Simulation summary

Compound  Space group  System  Theory  Result
Al₂B₆N₅P₃  P3m1, trigonal  -  PET-OMat-S (machine-learned potential)  V/N 9.4 A^3/atom
Mg₂Cd₂SSe₃  P3m1, trigonal  -  PET-MAD-S 1.6+D3(BJ) (machine-learned potential)  G_Hill 16.75 GPa; isotropic Young's modulus in the Voigt–Reuss–Hill (VRH) scheme 45.44 GPa; elastic constant C11 76.71 GPa; elastic constant C12 43.54 GPa; elastic constant C13 38.26 GPa; elastic constant C33 79.60 GPa
K₂LaYO₄  P2/m, monoclinic  +1.12% [010]/[001] shear strain  r2SCAN+D3(BJ)  lowest optical-branch frequency at the BZ center (negative for an imaginary mode) 87.16 cm-1; average high-frequency dielectric constant 3.425; directionally averaged long-wavelength refractive index 1.851
Sr₂AgP  R3̄m, rhombohedral  -  PBEsol  elastic constant C33 33.05 GPa; elastic constant C44 19.96 GPa; νH 0.265; polycrystalline longitudinal sound velocity 3.505 km s⁻¹; polycrystalline transverse sound velocity 1.983 km s⁻¹; θD from elastic constants 207.7 K
Sr₂Mn₂OTe₂F₂  I4/mmm, tetragonal  -  HSE06  a-axis lattice constant 4.228 Å; c lattice constant 20.56 Å; theoretical density 5.370 g/cm^3; mean NN distance 2.485 Å; shortest O–neighbor distance in the first coordination shell 2.114 Å; maximum distance from O to its first-shell neighbors 2.114 Å
GaSbAs₂  R3̄m, rhombohedral  cell parameters taken from GaAlAs₂  PBEsol  ab-plane ρ × λ 9.142 10⁻¹⁶ Ω m²; ρλ figure of merit for c-axis transport 8.242 10⁻¹⁶ Ω m²
Ca2CuO2Cl  R-3m  -  MGGAC  harmonic average of the effective mass of holes over crystal directions 3.499 m₀
Cd₂SeTe  P4̄m2, tetragonal  under uniaxial strain of -2.25% in the [001] direction  r2SCAN  total energy per atom referenced to zero strain 1.188 meV per atom; uniaxial normal stress (compression negative) -0.496 GPa